rutile GeO2 (P42/mnm), Ge vacancy, in the growth that favours it most; r2SCAN with HSE06 band edges; formation energy with Fermi level in mid gap: 8.38 eV
PbS (110) [Fm-3m] on InVO4 (001) [Cmcm]; r2SCAN+rVV10 with HSE06 band edges (remark: this method missed its lab check); conduction offset (film less substrate): -0.94 eV
CoSbSc (F-43m, #216); r2SCAN; Curie Weiss temperature: 41 K; magnon bandwidth: 122 meV; fastest magnon speed: 24 km/s; slowest magnon speed: 13 km/s
ScNbO4 (scandium orthoniobate) (Pnc2, #30), Nb-on-Sc antisite; r2SCAN with HSE06 band edges; emission width at 300 K (hole capture at charge +1): 0.55 eV
Ba2NdO6Sb (R-3, #148), Nd vacancy; r2SCAN with HSE06 band edges (remark: 4f levels left out); transition level above valence band (+3/+2): 0.70 eV; transition level below conduction band (+3/+2): 5.03 eV; transition level above valence band (+2/+1): 1.16 eV; transition level below conduction band (+2/+1): 4.57 eV; transition level above valence band (+1/0): 1.22 eV; transition level below conduction band (+1/0): 4.50 eV
CaScPt2Ga2 (P-3m1); r2SCAN; field gradient Vzz (Pt): 30.5 ×10²¹ V/m²; field gradient's asymmetry (Pt): 0.00
AlO4Sr2 (I4/mmm, #139); r2SCAN; spin wave stiffness: 738 meV Å²; exchange stiffness: 3.3 pJ/m
ilmenite-type lithium metaniobate, Li-on-Nb antisite; r2SCAN with HSE06 band edges (remark: further charges may be stable); transition level above valence band (+1/-1): 2.17 eV; transition level below conduction band (+1/-1): 3.33 eV; transition level above valence band (-1/-4): 2.30 eV; transition level below conduction band (-1/-4): 3.20 eV
Ca2O10Si2SnTi (P-1, #2), Sn vacancy; HSE06; transition level above valence band (+4/+3): 0.50 eV
K2IrBr6 (Fm-3m); r2SCAN+rVV10; states at Fermi level with spin-orbit coupling: 0.13 per eV per atom
Pbcn Mo2C(010) on Pnma GdAlO3(110); r2SCAN+rVV10; shortest distance across: 2.07 Å; interface dipole: 1.30 eV
Ca3Ni8Pt (R-3m, #166); r2SCAN + SOC; magnetic anisotropy constant: 0.80 MJ/m³; magnetic anisotropy energy: 0.11 meV per magnetic atom; magnetic anisotropy field: 9.7 T; magnetic hardness parameter: 4.83; bound on the energy product: 9 kJ/m³
FeO12V4 (P1, #1); r2SCAN+U shifted to the HSE06 gap; calculated onset above band gap: 0.12 eV; onset of direct absorption at 10 per μm: 4.24 eV; efficiency of an ideal solar cell 0.5 μm thick by direct absorption: 7.9 %
Na3MnCr3Se8 (R-3m); r2SCAN + SOC; magnetic anisotropy constant: 0.15 MJ/m³; magnetic anisotropy energy: 0.074 meV per magnetic atom; magnetic anisotropy field: 0.86 T
Sb2TeSe2 (0001) [R3m] covered by SrN2O6 (111) [Pa-3]; r2SCAN+rVV10; interface dipole: 0.46 eV
La5NO2S4 (C2/m, #12); r2SCAN; electron polaron mass: 2.8 m_e